DFT results

r2SCAN meta-GGA run on Ir₂Ni₈Zn(100) surface (space group C2/m, monoclinic), film thickness 12.2 Å finished: vacuum work function = 4.79 eV
vdW-DF-C09 run on HfSc₅Rh₄In₆ (space group Amm2, orthorhombic) (remark: doubtful: it includes the strain energy of another functional's geometry) finished: mixing enthalpy with respect to P6̄2m Hf₃Rh₂In₃ and P6̄2m Sc₃Rh₂In₃ = -2.643 meV per atom
r2SCAN meta-GGA run on BaCoO₃(100) surface (space group Cmcm, orthorhombic), film thickness 11.4 Å finished: EA = 4.34 eV
HSE06 hybrid DFT run on Sc₂RuIr(110) surface (space group Fm3̄m, cubic), film thickness 9.0 Å finished: average DOS within approximately ±0.2 eV of the Fermi level = 0.586 states/eV per atom
AM05 run on BaCoSi2, (100) film, about 10 Å thick (on the ordered crystal's own axes), with Ca for the outermost Ba finished: average DOS within approximately ±0.2 eV of the Fermi level = 0.756 states/eV per atom
HSE06 hybrid DFT run on ordered GaP₀.₄Sb₀.₆(100) surface (space group Imm2, orthorhombic), film thickness 4.1 Å finished: surface energy σ = 0.46 J/m2
HSE06 hybrid DFT run on CaYAu₂Ga₄ (space group Amm2, orthorhombic), neutral point defect V(Ga) (site 1 of 2), 32-atom supercell finished: average DOS within approximately ±0.4 eV of the Fermi level = 0.272 states/eV per atom
r2SCAN meta-GGA run on CaCu₆Si₂ (space group P4/mmm, tetragonal), neutral point defect Ca(Si), pure-element reservoirs, 36-atom supercell (remark: doubtful) finished: formation enthalpy = 3.30 eV
DFT (PBEsol) run on FeAl6Si2 (space group P-62m), Ge substituting for Si, 1 in 6 finished: energy of substitution = -0.03 eV
DFT (PBEsol) run on Hf4RhCu (space group P4/mmm), (101) surface, 12.2 Å film finished: vacuum work function = 3.28 eV
DFT (PBEsol) run on Ti₃WSi₄ (space group Pmmm, orthorhombic) finished: cell volume per atom = 14.2 A^3/atom
SevenNet-l3i5 (machine-learned potential) run on CuFeCoGe₂ (space group P2/c, monoclinic), point defect Li(Cu), 1 in every 6 substituted finished: energy of substitution = -0.36 eV
rMS-RPBEl run on LiCdInSe₃ (space group Cm, monoclinic) finished: electron effective mass = 0.18 m_0
HSE06 hybrid DFT run on Cd2Sn2PSb3 (space group C2), Pb substituting for Sn, 1 in 8 finished: theoretical ε(lowest unoccupied) − ε(highest occupied) = 0.150 eV
DFT (PBEsol) run on NbWTi₂C₄ (space group R3̄m, rhombohedral), neutral point defect V(W), pure-element reservoirs, 32-atom supercell finished: formation enthalpy = 4.21 eV
r2SCAN meta-GGA run on Hf₅AlSn₂ (space group C2/c, monoclinic), neutral point defect Sn(Al), 32-atom supercell finished: average DOS within approximately ±0.4 eV of the Fermi level = 0.720 states/eV per atom
r2SCAN meta-GGA run on ordered Cd₀.₈Zn₀.₂Se₀.₂Te₀.₈(112̄0) surface (space group R3m, rhombohedral), film thickness 4.5 Å finished: EA = 3.32 eV
PBEsol+DMFT run on MgNi₂P₂ (space group I4/mmm, tetragonal), point defect Al(Ni), 1 in every 10 substituted finished: maximum long-time d-shell magnetic moment in the paramagnetic phase = 0.049 μB, instantaneous d-shell moment (maximum over sites) = 0.948 μB
rSCAN run on GaFeN₂ (space group P4̄m2, tetragonal) (remark: doubtful: it includes the strain energy of another functional's geometry) finished: mixing enthalpy with respect to F4̄3m GaN and F4̄3m FeN = 323.0 meV per atom
r2SCAN+SOC run on IrPd₅(112̄0) surface (space group P6̄m2, hexagonal), film thickness 8.2 Å finished: vacuum work function = 4.82 eV
r2SCAN meta-GGA run on Zr₅AlSn₃ (space group P6₃/mcm, hexagonal) finished: average DOS within approximately ±0.4 eV of the Fermi level = 0.619 states/eV per atom
r2SCAN meta-GGA run on C15 ScAl₂, neutral point defect V(Sc), 24-atom supercell, Sc-rich conditions finished: formation enthalpy = 2.51 eV
r2SCAN meta-GGA run on Sc₄Pd₂AgIn (space group R3̄m, rhombohedral), neutral point defect V(Pd), pure-element reservoirs, 32-atom supercell finished: formation enthalpy = 2.59 eV
MACE-MPA-0 (machine-learned potential) run on W₂Pd₃Pt₃ (space group C222, orthorhombic) finished: transverse acoustic velocity vT in polycrystalline form = 2.491 km/s, Debye temperature from elastic constants = 334.3 K